| formula | symmetry | case | method | remark | result |
|---|---|---|---|---|---|
| alpha-germanium monoselenide | Pnma | - | r2SCAN+D4 | - | energy cost of exfoliation per unit area (ΔE_exf) 26.7 meV Å⁻² |
| ilmenite potassium metaantimonate | - | - | rev-vdW-DF2 | - | magnetic moment 0.00 Bohr magnetons per atom |
| LaLuGe | P4/nmm | - | r2SCAN+rVV10 | - | D_calc 7.90 g/cm3; cohesive energy Ec 5.04 eV/atom; D(EF) 0.648 per eV per atom |
| TlGaF6 | R-3 | - | DFT-PBEsol | - | magnetic moment 0.00 Bohr magnetons per atom |
| hexagonal RbTlO2 | P6_3/mmc | - | r2SCAN+rVV10 | - | calculated band gap Eg 1.34 eV |
| ThSn2O4 | I4/mmm | - | r2SCAN+rVV10 | - | magnetic moment 0.00 Bohr magnetons per atom |
| Se dopant in Al32Ga11In5N48 | - | - | VASP (PBEsol, Makov-Payne) | - | depth of the (+1/−1) charge-state transition level -0.449 eV; optical ionization energy E_opt 0.296 eV |
| layer of AlIn3As4 on −0.5%-strained GaAs, starting with the cation plane | - | - | VASP (PBE) | positive if it keeps its carrier in the second material | valence band offset -0.0213 eV; ΔEc -0.167 eV |
| tetragonal Th2SbN2 | I4/mmm | (001) facet | DFT-r2SCAN | - | work function Φ 5.18 eV |
| trigonal NaGeSbTe3 | P3m1 | - | r2SCAN+rVV10 | - | magnetic moment 0.00 Bohr magnetons per atom |
| trigonal Sc4O4SeS | P-3m1 | - | r2SCAN+rVV10 | - | D_calc 4.27 g/cm3; ΔE vs. competing phases 10 meV atom⁻¹; cohesive energy Ec 6.73 eV/atom |
| trigonal dihafnium nitride | P-3m1 | - | DFT-r2SCAN | - | volume 15.5 Å^3/atom |
| USn2Bi | P4/mmm | - | DFT-r2SCAN | - | magnetic moment 0.00 Bohr magnetons per atom |
| B2 YCd | Pm-3m | (100) facet | DFT-PBE | - | γ_surf 1.10 J m-2 |
| BaSrPt | F-43m | - | DFT-r2SCAN | - | ΔHf -0.68 eV/atom |
| BP:Ge (N_Ge = 10^18.5 cm⁻³, T_growth = 1100 °C, anion share = 1) | - | - | Our DFT code (r2SCAN) | - | log10 of the hole concentration in cm⁻³ 17.61; common logarithm of the compensating charge per cubic centimetre 18.01; decimal logarithm of the solubility in atoms per cubic centimetre 15.91; dopant supersaturation 0.712 eV |
| rhombohedral GeClF3 | R3m | - | r2SCAN+rVV10 | - | CBM effective mass 0.80 mₑ |
| orthorhombic CsSr4Pt2Ag2 | Immm | (001) facet | DFT-PBE | - | γ_surf 0.14 J m-2 |
| hexagonal TiAlB4 | P6/mmm | - | DFT-r2SCAN | - | ΔHf -0.52 eV/atom |
| TiC metal gate on 1.8 nm HfO2 over 0.7 nm SiO2 (cap plane: 1 Si, oxygen plane: 2 N, contact plane: 4 Hf) | - | - | Our DFT code (PBE) | - | gate voltage at threshold -0.366 V; metal gate EWF 3.84 eV; interface separation work (W_sep) 7.82 J m-2 |
| tetragonal LiSrAsS4 | I-4 | - | DFT-HSE06 | - | calculated minimum vertical gap between the valence and conduction bands 2.08 eV |
| tetragonal CaHf2Pt2 | I4/mmm | no spin | DFT-r2SCAN | - | volume 20.5 Å^3/atom |
| orthorhombic IrCu4Zn | Cmmm | - | DFT-r2SCAN | - | ΔHf -0.04 eV/atom |
| NiAuSn2 | P-3m1 | - | DFT-r2SCAN | - | ΔHf -0.20 eV/atom |